Computed values

Compound  Symmetry  Method  Bulk modulus [GPa]
Cs8HgTl4In6  R3c  r2SCAN+rVV10  12